Calculated properties

r2SCAN gives Y₉Mg₁₇ intermetallic (space group Cmmm) a density of 3.01 g/cm³, an energy above competing phases of 26 meV/atom, a cohesive energy of 2.64 eV/atom and a states at Fermi level of 0.54 per eV per atom.